{"formula": "NaTlRaO3", "sg": "C2/c", "xc": "r2SCAN", "theoretical band gap [eV]": 1.44}
{"formula": "tetragonal GdURu₂", "sg": "P4/mmm, No. 123", "xc": "r2SCAN", "plasma energy [eV]": 3.46, "RMS Fermi velocity [×10⁵ m/s]": 3.89, "λ × ρ0 [×10⁻¹⁶ Ω m²]": 18.3, "smallest intraband plasma frequency [eV]": 2.80, "highest plasma frequency ωp in any direction [eV]": 3.75, "resistivity × MFP along the best axis [×10⁻¹⁶ Ω m²]": 16.2}
{"formula": "triclinic RbBa₂MnCl₈", "sg": "P1̄, No. 2", "xc": "r²SCAN+U+rVV10", "magnitude of e²qQ/h at the Ba site [MHz]": 41.8, "highest NQR transition frequency for Ba [MHz]": 22.8, "Vzz(Mn) [×10²¹ V/m²]": -1.45, "EFG asymmetry parameter η at the Mn site": 0.19, "magnitude of e²qQ/h at the Mn site [MHz]": 11.6, "highest NQR transition frequency for Mn [MHz]": 3.45}
{"formula": "tetragonal Ba₂RhSbN", "sg": "P4/mmm, No. 123", "xc": "r²SCAN+rVV10", "reflectance dip wavelength [nm]": 460, "dip reflectivity R_dip [%]": 35}